Computed values

Q: What does r²SCAN+D3(BJ)-ATM give for the (110) surface of TiIrCuAl in F-43m (10.7 Å film)?
A: The work function is 4.4 eV.

Task: estimate the MACE-MPA-0 (machine-learned potential) result for La2AsTe in P4/mmm.
Answer: volume 32 Å^3/atom

Q: What does SevenNet-l3i5 (machine-learned potential) give for PtRhLa2P2(11-20) in P-6m2 (film thickness 8.3 Å)?
A: The γ_surf is 1.1 J m-2.

Task: estimate the optPBE-vdW result for TlY2CsSe4 in P-6m2.
Answer: m_e* 0.70 m₀

Q: What does r²SCAN+SOC give for Sn5Ge7 in P-4m2?
A: The density of electronic states g(E) within roughly 0.4 eV on either side of the Fermi level is 0.072 states/eV per atom.

Q: What does optPBE-vdW give for F substituting for O in Cs4RhO4 in I4/m (1 in 16) (remark: not the ground state; doubtful)?
A: The calculated widest gap in the density of states around E_F is 0.238 eV and the calculated gap between the highest occupied and lowest unoccupied levels is 0.089 eV.

Q: What does AM05 give for Y4Co2NiGa in Pmm2 (remark: doubtful: it includes the strain energy of another functional's geometry)?
A: The ΔH_f is -0.3 eV per atom.

Q: What does rVV10 give for a P(Se) center (site 1 of 8) in MoWTa2Se8 in P3m1 (1 in every 24 substituted)?
A: The density of electronic states g(E) within roughly 0.4 eV on either side of the Fermi level is 0.382 states/eV per atom.

Q: What does DFT-r2SCAN give for Sn2Cd2Ag4Te7Se in P1 (two solute atoms near each other)?
A: The binding energy E_b of the defect pair (negative for attraction) is -0.010 eV.

Task: estimate the PBEsol+DMFT result for L12 Fe3Ga in Pm-3m.
Answer: largest screened d-shell local moment in the paramagnetic phase 1.782 Bohr magnetons and highest instantaneous on-site magnetic moment of the d electrons 2.325 Bohr magnetons

Q: What does DFT-HSE06 give for a Zr(Nb) center in NbTaCr2C4 in R-3m (1 in every 4 substituted)?
A: The density of electronic states g(E) within roughly 0.4 eV on either side of the Fermi level is 0.184 states/eV per atom, the degree of spin polarisation around E_F is 35.37 % and the largest local spin magnetic moment μ_spin is 2.530 Bohr magnetons.

Task: estimate the DFT-PBEsol result for Ag4TiSc(1 1 0) in P4/mmm (film thickness 9.7 Å).
Answer: work function 4.3 eV